{"formula": "CdHg3Bi4As4", "sg": "P3m1", "xc": "r2SCAN meta-GGA", "density [g/cm^3]": 9.097, "nearest-neighbor distance averaged over all atoms [Å]": 2.896, "length of lattice vector a [Å]": 8.312, "c [Å]": 5.643, "mean separation ⟨d⟩ between mercury and its 6 closest neighbors [Å]": 3.176, "mean separation ⟨d⟩ between cadmium and its 6 closest neighbors [Å]": 3.132}
{"formula": "MnPb4", "sg": "Im-3m", "xc": "DFT (PBEsol)", "density [g/cm^3]": 10.32, "nearest-neighbor distance averaged over all atoms [Å]": 2.847, "length of lattice vector a [Å]": 6.576, "average Pb-site bond length (2 nearest neighbors) [Å]": 2.847}
{"formula": "Th4SiGe3Se4", "sg": "C2/m", "xc": "r2SCAN meta-GGA", "density [g/cm^3]": 8.554, "nearest-neighbor distance averaged over all atoms [Å]": 2.972, "length of lattice vector a [Å]": 5.724, "unit-cell parameter b [Å]": 17.65, "c [Å]": 5.724, "angle between the a and c axes of the conventional cell [deg]": 90.19}
{"formula": "ZrMo3S4Se2Te2", "sg": "P1", "xc": "r²SCAN+D3(BJ)", "density [g/cm^3]": 6.051, "nearest-neighbor distance averaged over all atoms [Å]": 2.494, "length of lattice vector a [Å]": 6.576, "unit-cell parameter b [Å]": 6.808, "c [Å]": 6.817, "mean separation ⟨d⟩ between molybdenum and its 6 closest neighbors [Å]": 2.535}
{"formula": "Na2Tl2Se5S", "sg": "Cm", "xc": "DFT (PBEsol)", "density [g/cm^3]": 5.542, "nearest-neighbor distance averaged over all atoms [Å]": 2.629, "length of lattice vector a [Å]": 10.13, "unit-cell parameter b [Å]": 7.439, "c [Å]": 8.231, "angle between the a and c axes of the conventional cell [deg]": 121.6}
{"formula": "Sc3RhIn3Si2", "sg": "P-62m", "xc": "r2SCAN meta-GGA", "density [g/cm^3]": 6.088, "nearest-neighbor distance averaged over all atoms [Å]": 2.728, "length of lattice vector a [Å]": 6.995, "c [Å]": 4.109, "average Rh-site bond length (9 nearest neighbors) [Å]": 2.758}
{"formula": "ordered Zr0.75Ti0.25S2", "sg": "R-3m", "xc": "r²SCAN+D3(BJ)", "density [g/cm^3]": 3.570, "nearest-neighbor distance averaged over all atoms [Å]": 2.492, "length of lattice vector a [Å]": 7.226, "c [Å]": 17.84, "average S-site bond length (3 nearest neighbors) [Å]": 2.529}
{"formula": "Pt2Si3Ge", "sg": "Pm", "xc": "r2SCAN meta-GGA", "density [g/cm^3]": 9.233, "nearest-neighbor distance averaged over all atoms [Å]": 2.401, "length of lattice vector a [Å]": 5.656, "unit-cell parameter b [Å]": 2.854, "c [Å]": 6.095, "angle between the a and c axes of the conventional cell [deg]": 90.93}